1. Al/Co-terminated CoAl(110) with adsorbed CH3CH(CH3)NCHCHNC(CH2)CH3: rev-vdW-DF2 longest C–C bond in the adsorbed species 1.53 Å, r_max(C–N), adsorbate-internal bonds 1.50 Å
2. cyclo[CH(SiI2)CHCHCHCH] adsorbed on Si-terminated C49-TiSi2(021) (axes a < c < b): rev-vdW-DF2 (remark: some starts fell apart, so it may be short-lived) longest C–C bond in the adsorbed species 1.57 Å
3. Al(acac)I2 adsorbed on Al/Sc-terminated Al3Sc(111), acac: acetylacetonate: rev-vdW-DF2 longest C–C bond in the adsorbed species 1.53 Å, r_max(C–O), adsorbate-internal bonds 1.47 Å, r_max(Al–I), adsorbate-internal bonds 2.71 Å
4. chd adsorbed on N/Ti-terminated TiN(100), chd: 1,3-cyclohexadiene: rev-vdW-DF2 longest C–C bond in the adsorbed species 1.55 Å